DFT results

Calculations on HfNbS4Se4Sn2 in P-1, No. 2 with rVV10 (remark: doubtful: the cell and its end members may not have kept one structure) yield a mixing energy relative to HfSnS2Se2 and NbSnS2Se2 in the C2/m structure of 1.096 meV/atom.